DFT results

With BEEF-vdW, we obtain for Ta2CSeTe in P3m1 an elastic tensor component C33 of 34.23 GPa, an elastic tensor component C44 of 12.94 GPa and a Poisson's ratio from the Hill-averaged bulk and shear moduli of 0.185. Calculations on tetragonal In3NaAs2Se2 in P-4m2 with PBEsol yield an elastic tensor component C33 of 55.25 GPa, an elastic tensor component C44 of 8.34 GPa, a Poisson's ratio from the Hill-averaged bulk and shear moduli of 0.360, a speed of sound (longitudinal, polycrystalline) of 3.431 km/s, a transverse sound velocity vt of the polycrystalline aggregate of 1.603 km/s and a θD from the mean sound velocity of 174.0 K. With PBEsol, we obtain for rhombohedral InZnSbSe in R3m an elastic tensor component C33 of 89.56 GPa, an elastic tensor component C44 of 19.16 GPa, a Poisson's ratio from the Hill-averaged bulk and shear moduli of 0.315, a speed of sound (longitudinal, polycrystalline) of 3.663 km/s, a transverse sound velocity vt of the polycrystalline aggregate of 1.905 km/s and a θD from the mean sound velocity of 207.1 K. With PBEsol, we obtain for tetragonal CuCoNb2 in I4/mmm an elastic tensor component C33 of 259.2 GPa, an elastic tensor component C44 of 85.59 GPa and a Poisson's ratio from the Hill-averaged bulk and shear moduli of 0.388. Calculations on tetragonal NiCoLa2C in P4/mmm with PBEsol yield an elastic tensor component C33 of 321.8 GPa, an elastic tensor component C44 of 12.86 GPa and a Poisson's ratio from the Hill-averaged bulk and shear moduli of 0.341. With HSE06, we obtain for hexagonal Mo2Ti in P63/mmc an elastic tensor component C33 of 307.7 GPa, an elastic tensor component C44 of 51.59 GPa, a Poisson's ratio from the Hill-averaged bulk and shear moduli of 0.351, a speed of sound (longitudinal, polycrystalline) of 6.216 km/s, a transverse sound velocity vt of the polycrystalline aggregate of 2.982 km/s and a θD from the mean sound velocity of 391.7 K. With r2SCAN, we obtain for La6Co2Pt in P-31m (on the lattice of La6Co2Ni) an elastic tensor component C33 of 32.36 GPa, an elastic tensor component C44 of 3.42 GPa and a Poisson's ratio from the Hill-averaged bulk and shear moduli of 0.358. With HSE06, we obtain for tetragonal Al3Ru4Ta in P4/mmm an elastic tensor component C33 of 454.5 GPa, an elastic tensor component C44 of 112.8 GPa, a Poisson's ratio from the Hill-averaged bulk and shear moduli of 0.269, a speed of sound (longitudinal, polycrystalline) of 6.489 km/s, a transverse sound velocity vt of the polycrystalline aggregate of 3.647 km/s and a θD from the mean sound velocity of 504.3 K. Calculations on rhombohedral InPd3NiLa in R3m with PBEsol yield an elastic tensor component C33 of 229.3 GPa, an elastic tensor component C44 of 23.27 GPa, a Poisson's ratio from the Hill-averaged bulk and shear moduli of 0.377, a speed of sound (longitudinal, polycrystalline) of 4.267 km/s, a transverse sound velocity vt of the polycrystalline aggregate of 1.896 km/s and a θD from the mean sound velocity of 245.6 K. Calculations on rhombohedral Ca4N2HBr in R-3m with r2SCAN yield an elastic tensor component C33 of 89.33 GPa, an elastic tensor component C44 of 32.60 GPa, a Poisson's ratio from the Hill-averaged bulk and shear moduli of 0.215, a speed of sound (longitudinal, polycrystalline) of 6.030 km/s, a transverse sound velocity vt of the polycrystalline aggregate of 3.634 km/s and a θD from the mean sound velocity of 454.4 K. Calculations on tetragonal AlCuMg2S4 in I-42m with r2SCAN yield an elastic tensor component C33 of 98.08 GPa, an elastic tensor component C44 of 35.42 GPa, a Poisson's ratio from the Hill-averaged bulk and shear moduli of 0.334, a speed of sound (longitudinal, polycrystalline) of 6.275 km/s, a transverse sound velocity vt of the polycrystalline aggregate of 3.136 km/s and a θD from the mean sound velocity of 383.3 K. Calculations on MgZrNi in P-62m with r2SCAN yield an elastic tensor component C33 of 127.5 GPa, an elastic tensor component C44 of 53.44 GPa, a Poisson's ratio from the Hill-averaged bulk and shear moduli of 0.368, a speed of sound (longitudinal, polycrystalline) of 5.148 km/s, a transverse sound velocity vt of the polycrystalline aggregate of 2.354 km/s and a θD from the mean sound velocity of 305.9 K. Calculations on hexagonal AlHf2O in P63/mmc with PBEsol yield an elastic tensor component C33 of 236.4 GPa, an elastic tensor component C44 of 103.5 GPa, a Poisson's ratio from the Hill-averaged bulk and shear moduli of 0.265, a speed of sound (longitudinal, polycrystalline) of 5.045 km/s, a transverse sound velocity vt of the polycrystalline aggregate of 2.853 km/s and a θD from the mean sound velocity of 381.6 K. With PBEsol, we obtain for trigonal Hf2ScN3 in P-3m1 an elastic tensor component C33 of 464.2 GPa, an elastic tensor component C44 of 196.0 GPa, a Poisson's ratio from the Hill-averaged bulk and shear moduli of 0.218, a speed of sound (longitudinal, polycrystalline) of 6.753 km/s, a transverse sound velocity vt of the polycrystalline aggregate of 4.056 km/s and a θD from the mean sound velocity of 595.2 K. Calculations on rhombohedral ordered Zr0.25Ti0.75Se2 in R-3m with r2SCAN+D3(BJ) yield an elastic tensor component C33 of 40.66 GPa, an elastic tensor component C44 of 4.47 GPa and a Poisson's ratio from the Hill-averaged bulk and shear moduli of 0.289. Calculations on hexagonal YbNaSe2 in P63/mmc with PBEsol yield an elastic tensor component C33 of 73.80 GPa, an elastic tensor component C44 of 14.03 GPa, a Poisson's ratio from the Hill-averaged bulk and shear moduli of 0.276, a speed of sound (longitudinal, polycrystalline) of 3.518 km/s, a transverse sound velocity vt of the polycrystalline aggregate of 1.957 km/s and a θD from the mean sound velocity of 223.6 K.